First-principles data

When subsurface F_i beneath Co/Si-terminated CoSi(100) (the most weakly bound atom of an adsorbed layer of 5.1 F atoms/nm² (4 per cell), with the others left on the surface, most stable site 2.15 to 4.3 Å deep) is calculated with BEEF-vdW on rescaled rev-vdW-DF2 geometries (remark: the same calculation in rev-vdW-DF2 missed its lab check on pure metals; metastable, as a structure with a displaced host atom lies lower), the energy referenced to fluorine adsorbed on the surface is 5.66 eV.